Calculated properties

| Formula | Case | Method | Remark | Result |
|---|---|---|---|---|
| W on In's site with added H near the interface of amorphous Al2O3 on amorphous In3GaZn2O8 | 2.5 Å into the amorphous In3GaZn2O8 from interface 1 | HSE06 hybrid DFT | one site in one model; one charge is only metastable; the glass itself may hold the carrier; includes a wider rearrangement of the stack; this method missed its lab check | +2/+1 trap level above the valence band edge of amorphous In3GaZn2O8 3.03 eV |
| interstitial O near the interface of amorphous HfO2 on amorphous In3GaZn2O8 | 5.8 Å into the amorphous In3GaZn2O8 from interface 2, bonded to 1 O at charge +2, bonded to 1 Ga + 2 In + 1 Zn at charge -2 | HSE06 hybrid DFT | one site in one model; includes a wider rearrangement of the stack; the defect moves or rebonds away from this site; not converged with the cell's size; this method missed its lab check | +2/0 trap level above the valence band edge of amorphous In3GaZn2O8 1.12 eV; trap depth below the conduction band of amorphous In3GaZn2O8, +2/0 transition 1.14 eV; +2/0 trap level above the valence band edge of amorphous HfO2 1.32 eV; trap depth below the conduction band of amorphous HfO2, +2/0 transition 4.24 eV |